gaseous Os(OH)4⁺, doublet, cation of: tetrahydroxoosmium | ωB97X-D3(BJ) | shortest central atom–ligand distance d(Os–O) 1.806 angstrom | center-to-ligand d_max(Os–O) 1.853 angstrom | minimum bond angle θ(O–Os–O) 83 ° | largest oxygen–osmium–oxygen bond angle 120 °
gaseous OsO3F⁻, singlet, anion of: fluorotrioxoosmium | ωB97X-D3(BJ) | shortest central atom–ligand distance d(Os–O) 1.708 angstrom | center-to-ligand d_max(Os–O) 1.716 angstrom | r(Os-F) 1.970 angstrom | θ_min(F–Os–O) 86 ° | max. bond angle F-Os-O 146 ° | minimum bond angle θ(O–Os–O) 105 °
gaseous OsO3⁻, doublet, anion of: osmium trioxide | ωB97X-D3(BJ) | shortest central atom–ligand distance d(Os–O) 1.714 angstrom | center-to-ligand d_max(Os–O) 1.754 angstrom | minimum bond angle θ(O–Os–O) 115 ° | largest oxygen–osmium–oxygen bond angle 130 °